Calculations on a Ga atom (bonded to 4 O; 3.81 Å from the defect) at an O vacancy (charge +2; the missing O was bonded to 1 Ga and 3 Zn; nearest metals Zn at 2.5 Å, Zn at 2.7 Å, Zn at 2.8 Å, Zn at 2.9 Å and Ga at 3.0 Å) in gallium zinc oxide (amorphous, 1 Ga per 2 Zn) with r2SCAN meta-GGA (remark: not checked against measurements; a learned potential made the glass; includes a lasting rearrangement of the glass; without the cell's charged background, about 0.2 eV higher per unit of positive charge; with the core hole its sign may differ) yield an initial-state ΔBE(Ga 1s) vs. the Ga mean in the defect-free film of -0.23 eV and an initial-state chemical shift of the Ga 1s XPS binding energy from the same atom's defect-free value of 0.08 eV.

With LAK on r²SCAN geometries, we obtain for an O atom (bonded to 2 Ga and 1 Zn; 3.63 Å from the defect) at an O vacancy holding one H (charge -1; as H on metal; the missing O was bonded to 2 Ga and 1 Zn; nearest metals Ga at 1.5 Å, Ga at 1.6 Å, Zn at 2.0 Å, Ga at 3.5 Å and Zn at 3.5 Å) in amorphous oxide with a metal composition of In:Ga:Zn = 1:3:2 (remark: such values missed their lab check; a learned potential made the glass; metals trap two of the electrons, and in HSE06 such forms are almost never as stable as charge +1) a ¹⁷O NMR quadrupolar coupling parameter C_Q of 5.36 MHz.

Calculations on C on Si's site next to Ga on Si's site in 4H-SiC in P63mc (4H polytype, charge -1, on the Si site with 4 C at 1.89 to 1.90 Å and the Si site with 4 C at 1.88 to 1.89 Å, atom: C with 3 Si at 1.83 to 1.84 Å and 1 Ga at 1.98 Å, 2.0 Å from the defect) with HSE06 ΔSCF on r²SCAN geometries (remark: such values missed their lab check) yield a C 1s BE shift referenced to the same crystallographic site in the pristine host of -1.08 eV and a C 1s binding energy minus its site-averaged value in the defect-free lattice of -1.05 eV.

With HISS + one-dimensional multiphonon theory with HSE06 coupling, we obtain for Sb on N's site in wurtzite AlN in P63mc (net spin 2 μB at charge +2 and 1 μB at charge +1) (remark: the spin is unsure; from an extrapolated curve; other routes probably dominate; such values missed their lab check badly, and real capture can be far faster) a σp(T = 300 K) for direct multiphonon capture of a hole at a defect of charge +1 of 5e-24 cm².

With rev-vdW-DF2, we obtain for the band of the antisymmetric deformation of CH3 bonded to N (mixed with the umbrella of CH3 bonded to N; 8 modes per cell) at the reacting site after the step SiMe2(NMe2)2 → SiMe2(NMe2)* + NMe2* on clean alpha-Al2O3 (0001) (simulation cell of 1.4 nm²) (remark: such values missed their lab check in r2SCAN+rVV10; other bonds also changed, which the equation doesn't show; the product may have lower forms) a harmonic vibrational frequency (intensity-weighted average) of 1446 cm⁻¹.

Calculations on the (N_O–Si_La) defect complex in A-La2O3 (q = 0, 4-fold coordinated O site, host O–La bond lengths 2.37–2.45 Å) with r2SCAN meta-GGA yield a Bader charge of one O atom 3.6 Å from the defect center of -1.37 e, an avg. Bader charge (2 La sites, 3.8 Å from defect center) of 2.09 e, a Bader charge of one La atom 4.0 Å from the defect center of 2.10 e, a Bader charge of one O atom 4.1 Å from the defect center of -1.44 e, a Bader charge of one O atom 4.3 Å from the defect center of -1.40 e and an avg. Bader charge (2 La sites, 5.7 Å from defect center) of 2.09 e.

Calculations on Mg migration by the vacancy mechanism in VN in P-6m2 (on V's site, paired with a vacancy of V) with r2SCAN meta-GGA (remark: a structure wasn't relaxed in its final electronic state) yield a QTAIM charge of Mg in the ground-state configuration of 1.70 e, a Mg magnetic moment in the lowest-energy configuration of 0.05 Bohr magnetons, a ground-state relaxation volume of 1.0 Å³, a shortest Mg-N distance in the lowest-energy state of 2.07 Å and a shortest Mg-V distance in the lowest-energy state of 2.62 Å.

With PBE0-D3(BJ)/SMD//B3LYP-D4, we obtain for scission of the Sn-O linkage in Sn(CH3)2(OH)-OSn(OH)2CH3, a cluster model for a tin-oxo photoresist, by the OH⁻ anion in water (microsolvated by 3 additional H2O, c(etchant) = 1 mol/L, bond hydrolysis) (remark: this method missed its lab check; the change with temperature is unreliable; rough, as its top isn't a saddle; the metal has fewer neighbors than in many solids, so may react far more easily than its film; the metal may hold too few waters; ωB97M-V's barriers on metals are below measured ones; forms with a further bridge, which can be much lower, were left out) a log10 of the reaction rate per bond in 1/s from the Eyring equation at 80 °C with 1 M etchant of 11.3.

Calculations on aqueous Si-N bond scission in SiH(OH)2-NHSiH3 (a cluster representing silicon nitride) by H3PO4 in the presence of H3O⁺ (with 3 extra water molecules treated explicitly, 1 mol L⁻¹ preassembled etchant, via an associative pathway) with r²SCAN-D4/SMD//B3LYP-D4 (remark: this method missed its lab check) yield a complexation free energy at 25 °C (reactant complex minus separated reactants) of 17.8 kJ mol⁻¹, an activation free energy ΔG‡ from the isolated reactants to TS1 at 25 °C (H transfer with formation of the Si-O bond) of 16.9 kJ mol⁻¹, a ΔG of the adduct intermediate with respect to the separate reactants at 25 °C of 0.0 kJ mol⁻¹, a ΔG‡(TS2) with respect to the separated reactants for Si–N bond scission at 25 °C of 9.2 kJ mol⁻¹ and a G_rel of the product complex (25 °C, reference: infinitely separated reactants) of -50.3 kJ mol⁻¹.

With HSE06 hybrid DFT, we obtain for the point defect Mn_i in cristobalite-like GeSe2 in I-42d a dNN(Mn–Se) at q = +2 of 2.58 Å, a dNN(Mn–Se) at q = 0 of 2.50 Å and a dNN(Mn–Se) at q = -2 of 2.49 Å.

Calculations on an N vacancy with added S near the interface of SiO2 on the polar faces of GaN (1.3 Å into the GaN from interface 1, the Ga face, (0001), of GaN against SiO2) with r2SCAN meta-GGA (remark: one site in one model; the defect moves or rebonds away from this site; not checked against measurements) yield an energy required to remove the S atom to a free neutral atom at fixed defect charge +1 of 5.15 eV.

With DD-r²SCAN, we obtain for the (Si_Y–Zr_Y) defect complex in cubic Y2O3 in Ia-3 (most stable geometry for each charge state) (remark: not checked against measurements) a minimum principal component of the elastic dipole tensor for q = 0 (positive = expansive) of -17.7 eV, an intermediate principal elastic dipole component, charge 0 (sign convention: positive = expansive) of -11.8 eV and a maximum eigenvalue of the elastic dipole tensor Pij for q = 0 (positive = expansive) of 1.5 eV.

Calculations on Si-terminated HfSi(210) (lattice constants b < c < a) with adsorbed SiF4 with optB88-vdW//rev-vdW-DF2 (remark: the same calculation in rev-vdW-DF2 missed its lab check on binding energies) yield a ΔG of adsorption at 200 °C and a pressure of 10 Pa, harmonic adsorbate model of 0.66 eV, a ΔG of adsorption at 300 °C and a pressure of 10 Pa, harmonic adsorbate model of 0.87 eV and a ΔG of adsorption at 400 °C and a pressure of 10 Pa, harmonic adsorbate model of 1.08 eV.

With r2SCAN meta-GGA, we obtain for Al on Si's site next to Al on Si's site in HfSiO4 in I41/amd (charge 0) (remark: such values missed their lab check) an initial-state O 1s core-level binding energy shift relative to the pristine crystal for an atom 3.4 Å from the defect center (higher value of 2 inequivalent site types at that distance) of -0.19 eV, an initial-state shift in O 1s core-electron binding energy (ΔCEBE) from its perfect-crystal value, for a single atom 4.1 Å from the defect center of -0.17 eV and an initial-state shift in O 1s core-electron binding energy (ΔCEBE) from its perfect-crystal value, for a single atom 4.2 Å from the defect center of -0.07 eV.

Calculations on Bi migration along the Ti-terminated Cu(111)/TiN(111) coincidence interface (4:3 surface unit cells, twist angle 30°, in-plane strain in TiN of -2.4% and -2.4%) with GGA-PBEsol (remark: the same calculation in r2SCAN missed its lab check; an idealized interface) yield an Ea along [-101], with any defect formation energy included of 0.98 eV, an Ea along [1-21], with any defect formation energy included of 0.98 eV, an activation energy difference relative to bulk diffusion, along the easiest direction of -0.58 eV and a lowest grain-boundary diffusion activation energy relative to bulk, including the segregation energy of -1.01 eV.

Calculations on a free-standing 0.42 nm thick (11-20) film of Pd2Al3 in P-3m1 (2 atomic layers) with r2SCAN meta-GGA yield a separation of atomic planes 1 and 2 from the top after relaxation of 1.989 Å.

With DD-r²SCAN, we obtain for Hf on Si's site next to S on O's site in α-quartz SiO2 in P3221 (in its lowest form at each charge) (remark: not checked against measurements) a ΔV_rel (q = +1, EF = EV) of 26.8 Å³ and a relaxation volume for q = +1, EF at the CBM of 47.5 Å³.

With r²SCAN molecular dynamics, we obtain for the Hf PKA in HfO2 (monoclinic P2_1/c baddeleyite structure with a < b < c and β = 99°, CN = 7 (O), 192-atom cell, 0 K, knock-on direction [0.39 -0.19 -1], 57° off aiming at a bonded neighbour, line of flight 1.2 Å from the O atom 3.5 Å in front) (remark: may be off, as a trajectory didn't conserve energy well) a peak kinetic energy of the most energetic secondary recoil for a primary recoil of 42.8 eV of 5.3 eV.

Calculations on the removal of one surface atom as NH3(g) on β-Si3N4(0001) with 6.0 F and 6.0 NH per nm², after adsorbing 5.3 HF per nm² (1.50 nm² cell) with rev-vdW-DF2//r²SCAN+rVV10 (remark: not checked against measurements; a rebuilt layer, which a real surface needn't reach; an upper bound) yield an energy required for removal at the least strongly held site found, any ligands being taken from the surface of 0.72 eV.

Calculations on an N dangling bond (backed by three Ga) with S in place of the N near the interface of Si3N4 on the polar faces of GaN (1.0 Å into the GaN from interface 2, the N face, (000-1), of GaN against Si3N4) with TASK (remark: one site in one model; shallow levels aren't counted; the carrier is trapped on other atoms nearby) yield a charge state with minimum formation energy at the GaN VBM of 1 e and a stable charge state at the CBM of GaN of 0.00 e.

With HSE06 on r²SCAN geometries, we obtain for an O atom (bonded to 1 In and 3 Zn at 1.98 to 2.06 Å) in indium zinc oxide (amorphous, 1 In per 3 Zn) (undefected host, quenched structure no. 7) (remark: such values missed their lab check; a learned potential made the glass; the sign means little, as η is near 1) a ¹⁷O NMR quadrupolar coupling parameter C_Q of 1.44 MHz.

Calculations on a surface Ga atom (bonded to 4 O, and to O of the adsorbate; 1.9 Å below the adsorbate-free surface's top heavy atom) beside the adsorbed product of the step OH* + H2O2 → OOH* + H2O on hydroxyl-terminated beta-Ga2O3 (010) surface carrying 5.8 OH/nm² at terminal sites and 5.8 OH/nm² at bridging sites (adsorbate coverage of 0.73 per nm²) with PBEsol ΔSCF on r²SCAN+rVV10 geometries (remark: its lab check passed, but had no case like this; the product may have lower forms) yield a ΔBE(Ga 2p3/2) vs. the substrate peak of 0.04 eV.

With r²SCAN+rVV10, we obtain for the ligand transfer F* + SiHCl(CH3)2 → Cl* + SiHF(CH3)2, which hands Cl to a top Ga atom (originally bonded to 5 F) on GaF3 in the amorphous phase (cell area 1.39 nm²) (remark: not checked against measurements; one site of one small amorphous model) a pre-reaction adsorption energy, negative for a bound state of -0.65 eV, an energy of the separated products relative to the separated reactants of -0.75 eV, an energy change from the separated reactants to the products as adsorbed, desorption not included of -1.31 eV and an energy to desorb the gaseous product of 0.56 eV.

With harmonic transition-state theory on optB88-vdW//rev-vdW-DF2, we obtain for the reaction MoO(acac)2(OH)* + H* → MoO(acac)2* + H2O* on Mo(111) (acac: acetylacetonate) (remark: the same calculation in rev-vdW-DF2 missed its lab check on barriers; the barrier may be far too high, as the path may not begin at the reactant's lowest pose; only an estimate, as no saddle converged) a log10 of the reverse rate constant in s⁻¹ at 300 °C, per site at unit coverages of -1.3.

Calculations on an In atom (bonded to 5 O at 2.07 to 2.22 Å) in indium zinc oxide (amorphous, 2 In per 1 Zn) (undefected host, quenched structure no. 5) with HSE06 on r²SCAN geometries (remark: such values missed their lab check, which had only other elements; a learned potential made the glass; the sign means little, as η is near 1) yield a ¹¹⁵In C_Q of 112 MHz.

With HSE06 ΔSCF on r²SCAN+rVV10 geometries, we obtain for a surface Si atom (bonded to 3 Si, and to Si of the adsorbate; 1.1 Å below the adsorbate-free surface's top heavy atom) beside reacted SiH2Cl2 (split into ClH2Si (on Si) and Cl (on Si)) on (2×2) adatom and rest-atom reconstruction of bare Si(111) (adsorbate coverage of 0.65 per nm²) (remark: its lab check passed, but had no case like this; the real surface's full reconstruction is left out; other products may be lower) a Si 2p3/2 core ionization energy (relative to the vacuum level of the surface with no adsorbate, calibrated using one experimental peak) of 104.19 eV and a ΔBE(Si 2p3/2) vs. the substrate peak of 0.08 eV.

Calculations on a Zn atom (bonded to 4 O; 3.69 Å from the defect) at an O vacancy (charge 0; the missing O was bonded to 3 Ga; nearest metals Ga at 1.5 Å, Ga at 1.9 Å, Ga at 2.1 Å, Zn at 3.2 Å and Zn at 3.6 Å) in gallium zinc oxide (amorphous, 1 Ga per 1 Zn) with r2SCAN meta-GGA (remark: not checked against measurements; a learned potential made the glass; includes a lasting rearrangement of the glass; with the core hole its sign may differ) yield an initial-state ΔBE(Zn 1s) vs. the Zn mean in the defect-free film of 0.07 eV and an initial-state chemical shift of the Zn 1s XPS binding energy from the same atom's defect-free value of -0.09 eV.

With DD-PBE0 on HSE06 geometries, we obtain for the (Fe_Ga–O_N) defect complex in wurtzite GaN (charge +1, spin 5/2, about Cs symmetry, nucleus: Fe with 3 N at 1.94 Å and 1 O at 2.03 Å, part of the defect and with the most spin) (remark: transition-metal guests' couplings missed their lab check; the orbital term is left out, and may be large) a ⁵⁷Fe Fermi contact coupling of -13.0 MHz and an axial component T of the ⁵⁷Fe hyperfine tensor (A∥ = a_iso + 2T) of -0.07 MHz.

Calculations on an O atom (bonded to 2 Ga and 1 Zn; 3.90 Å from the defect) at interstitial H (charge -1; as a hydroxyl; nearest metals Ga at 2.4 Å, Zn at 2.6 Å, Zn at 2.7 Å, Zn at 3.1 Å and Ga at 3.2 Å) in amorphous Ga-Zn oxide (Ga:Zn = 2:1) with r2SCAN meta-GGA (remark: such values missed their lab check; a learned potential made the glass; metals trap two of the electrons; the sign means little, as η is near 1) yield a ¹⁷O NMR quadrupolar coupling parameter C_Q of 5.36 MHz and an EFG asymmetry parameter η of 0.92.

Calculations on S-substituted Ge (Fd-3m, dopant site fraction 3.12%, dopant density 1.4×10²¹ cm⁻³) (non-SOC calculation, ordered array of neutral impurities, host at its undoped r2SCAN lattice constants, conduction band edge defined at L) with TASK on r²SCAN geometries (remark: not checked against measurements; the band edge that is followed isn't the host's outermost in this method) yield a calculated Eg (undoped host) of 0.785 eV.

With r2SCAN meta-GGA, we obtain for the (Al_Zr–N_O) defect complex in monoclinic ZrO2 in P21/c (most stable geometry for each charge state) (remark: not checked against measurements) a (3+/2+) defect level above the top of the valence band of 0.94 eV, a dε(+3/+2)/dP, referenced to the VBM of -12 meV/GPa and a linear pressure coefficient of E_CBM − ε(+3/+2) of 13 meV/GPa.

With HSE06 on r²SCAN geometries, we obtain for an In atom (bonded to 6 O at 2.14 to 2.24 Å) in amorphous oxide with a metal composition of In:Ga:Zn = 1:4:1 (undefected host, quenched structure no. 8) (remark: such values missed their lab check, which had only other elements; a learned potential made the glass) a ¹¹⁵In C_Q of -127 MHz.